First-principles data

When FeCN₂ (R3̄m, no. 166) is calculated with PBEsol+DMFT, the long-time d-shell moment in the paramagnet (maximum over sites) is 3.746 Bohr magnetons and the max. instantaneous d moment is 3.784 Bohr magnetons. When gold indium antimonide (Au₃InSb) (P6̄m2, no. 187) is calculated with PBEsol, the formation energy from the elements is 0.03 eV per atom. We ran PET-OMat-S (machine-learned potential) on InAl4N2P3 (R3m) and found that its lowest optical-branch frequency at the BZ center (negative for an imaginary mode) is 58.66 cm⁻¹. When K2Li2SnTe4 (Fmm2) (+3.6% biaxial strain in the (001) plane, other dimensions held) is calculated with r2SCAN+D3(BJ)-ATM, the ε∞ (isotropic average) is 5.423 and the long-wavelength refractive index n∞ averaged over polarisation directions is 2.329. When sodium actinium scandium selenide (Na₂AcScSe₄) (P2/m, no. 10) is calculated with PBEsol, the formation energy from the elements is -1.59 eV per atom. When GaAgTe4 (P2/m) (at 1 GPa) is calculated with PBEsol, the V/N is 25.5 Å^3/atom. When strontium magnesium antimonide (Sr₂MgSb₂) (Cmc2₁, no. 36) is calculated with HSE06, the calculated Eg^dir is 1.665 eV. We ran PBEsol on titanium cobalt boride (TiCo₃B) (Pm3̄m, no. 221) (at the lattice parameters of ZrCo₃B) and found that its lowest optical-branch frequency at the BZ center (negative for an imaginary mode) is 115.3 cm⁻¹. We ran PBEsol on IrPt₃ intermetallic (Cmmm, no. 65) and found that its electron-phonon interaction constant lambda is 0.514 and its mean free path le of conduction electrons at 300 K is 4.227 nm. When aluminum indium sulfide (Al₃InS₆) (Cm, no. 8) (ε_biax = +2% in the (001) plane) is calculated with MACE-MPA-0 (machine-learned potential), the E(ε) − E(0) is 4.452 meV per atom and the average in-plane normal stress (+ tensile, − compressive) is 1.320 GPa. When LaY₄ intermetallic (I4/m, no. 87) is calculated with PET-OMAD-S (machine-learned potential) (remark: without LO-TO splitting), the highest optical phonon frequency at Γ is 121 cm⁻¹. When ZrV2C2 (Immm) (on the lattice of TiV2C2) is calculated with SevenNet-l3i5 (machine-learned potential), the lowest optical-branch frequency at the BZ center (negative for an imaginary mode) is 153.3 cm⁻¹. We ran HSE06 on SrLaIr₄ intermetallic (F4̄3m, no. 216) and found that its formation energy from the elements is -0.52 eV per atom. When cadmium mercury telluride (Cd₃HgTe₄) (R3m, no. 160) (under uniaxial strain of +2.25% in the [11̄00] direction, other dimensions fixed) is calculated with AM05 (remark: doubtful: the gap is so narrow that the bands may be crossed or inverted), the calculated Eg^dir is 0.034 eV. When Cd0.75Hg0.25Te (alloy, F-43m) is measured, the optical gap is 1.03 eV (film, electrodeposited, annealed at 300 C, optical absorption). When MoNi₆Zn intermetallic (P4/mmm, no. 123) (at the lattice parameters of MoPd₆Zn) is calculated with LDA (remark: doubtful: the average over energy may be far from the value at the Fermi level itself, and can even change the other way), the electronic density of states near the Fermi level (within about 0.2 eV) is 0.752 states/eV per atom. We ran r2SCAN on SnCdPAs (I2₁2₁2₁, no. 24) and found that its lattice parameter a is 6.003 angstrom, its cell parameter along the b axis is 6.064 angstrom, its lattice constant c is 11.83 angstrom, its theoretical density is 5.199 g/cc and its average nearest-neighbour interatomic distance is 2.568 angstrom. When Mg₃Y₂Zr intermetallic (P4/mmm, no. 123) is calculated with PBEsol, the V/N is 24.6 Å^3/atom. When chalcopyrite GaCuTe₂ (-0.75% uniaxial strain parallel to [001]) is calculated with MACE-MPA-0 (machine-learned potential), the V/N is 28.3 Å^3/atom. When Nb₂W₃Mo₄ intermetallic (P3̄m1, no. 164) (ε_biax = -1% in the (0001) plane) is calculated with PET-MAD-S 1.6 (machine-learned potential), the lowest optical-branch frequency at the BZ center (negative for an imaginary mode) is 101.2 cm⁻¹. We ran r2SCAN on LaSeCl (F-43m) and found that its median energy of optical excitations is 6.153 eV. We ran vdW-DF2 on Al₃InN₃As (R3m, no. 160) (ε_biax = -0.75% in the (0001) plane) and found that its V/N is 15.2 Å^3/atom. When copper scandium chromium oxide (CuSc₂CrO₆) (C2/m, no. 12) is calculated with HSE06, the net magnetization is 0.30 Bohr magnetons per atom. We ran HSE06 on copper aluminum telluride (CuAlTe₂) (I4̄2d, no. 122) and found that its calculated band-gap energy is 2.20 eV. In the lab, CuAlTe2 (I-42d) shows a band gap of 2.06 eV. We ran r2SCAN on barium strontium tin carbide (BaSr₂SnC) (P4/mmm, no. 123) and found that its formation energy from the elements is -0.10 eV per atom. When strontium hafnium vanadium oxide (SrHfV₂O₈) (P3̄m1, no. 164) is calculated with r2SCAN0, the calculated band-gap energy is 5.91 eV. When ZrHfSi₂O₈ (I4̄, no. 82) (ε_biax = -1.2% in the (001) plane) is calculated with r2SCAN, the E(ε) − E(0) is 4.625 meV per atom and the average in-plane normal stress (+ tensile, − compressive) is -6.386 GPa. We ran SG4 on Al₄NP₃ (P4̄m2, no. 115) and found that its hole eff. mass (directional harmonic avg.) is 0.366 m_0, its Hill-averaged shear modulus GH is 49.34 GPa, its E_VRH is 127.9 GPa, its elastic stiffness c11 is 187.9 GPa and its elastic stiffness c12 is 60.79 GPa. When yttrium copper manganese germanide (YCuMnGe₂) (I4̄m2, no. 119) (-1.5% uniaxial strain parallel to [110]) is calculated with r2SCAN, the average lateral strain is 0.421 %. When TaFe₂Rh intermetallic (I4/mmm, no. 139) is calculated with MACE-MPA-0 (machine-learned potential), the elastic stiffness c44 is 105.0 GPa and the isotropic Poisson ratio (VRH) is 0.348. We ran r2SCAN on beryllium mercury sulfide (BeHgS₂) (P4̄m2, no. 115) (under uniaxial strain of -2.25% in the [001] direction, other dimensions fixed) and found that its E(ε) − E(0) is 3.900 meV per atom and its σ (uniaxial, tension positive) is -2.774 GPa. We ran LAK on HfCu6Ga (P4/mmm) (on the lattice of HfRh6Ga) and found that its electronic density of states near the Fermi level (within about 0.2 eV) is 0.553 states/eV per atom. When ZnZr₂Ti intermetallic (P4/mmm, no. 123) is calculated with TPSS (remark: doubtful: it includes the strain energy of another functional's geometry), the formation energy from the elements is -0.11 eV per atom.